| Crystal | Symmetry | Case | Method | Remark | Result |
|---|---|---|---|---|---|
| ZnInGeAs3 | Cm | - | optB88-vdW | - | electronic DOS in a window of about ±0.4 eV centered on the Fermi energy 0.073 states/eV per atom |
| FrPbCO3F | P-6m2, hexagonal | - | N12-SX | - | computed VBM–CBM gap 4.8 eV |
| potassium niobium oxide (KNbO3) | Amm2, orthorhombic | cesium on the potassium site (CsK), 1 in every 6 substituted | DD-RSH-CAM | - | computed largest gap near E_F 4.587 eV; computed electronic gap between occupied and empty levels 4.587 eV |
| SbGaSe2Te | - | ultrathin sheet | DFT-LDA | doubtful | electron affinity 5.1 eV |
| Co2NiCu5 | Pmm2, orthorhombic | - | mTASK | - | electronic DOS in a window of about ±0.4 eV centered on the Fermi energy 0.578 states/eV per atom; spin polarization P close to the Fermi level -53.00 %; maximum local spin moment 2.027 μ_B |
| Ni6Co5Pt | Pm, monoclinic | - | PET-OMat-S (machine-learned potential) | - | formation energy from the elements 0.0 eV/atom |
| GaBAs2 | P3m1, trigonal | neutral arsenic vacancy (VAs) (next to 1 B and 3 Ga), supercell size: 36 atoms | BLYP | doubtful | total magnetic moment per cell 0.247 μ_B; maximum local spin moment 0.112 μ_B |
| VMo | Pm-3m, cubic | (1 1 0) slab, film thickness 12.9 Å | r2SCAN+rVV10 | - | electronic DOS in a window of about ±0.2 eV centered on the Fermi energy 0.850 states/eV per atom |
| Hf3C2Sn MAX phase | - | bismuth on the tin site (BiSn), 1 in every 6 substituted | GGA-PBEsol | - | energy of substitution 0.7 eV |
| In4NAs2Sb | R3m, rhombohedral | neutral hydrogen in an interstitial position (H_i), 32-atom cell, chemical potentials of the pure elements | TM | doubtful: it includes the strain energy of another functional's geometry | ΔE_f -1.4 eV |
| MgCd2STe2 | Cm, monoclinic | (0 1 0) slab, film thickness 11.0 Å | r2SCAN+D3(BJ)-ATM | - | ionization energy 5.9 eV |
| Y4Co4Ga | C2/m, monoclinic | (0 1 0) slab, film thickness 4.0 Å | GGA-PBEsol | - | computed VBM–CBM gap 0.0 eV |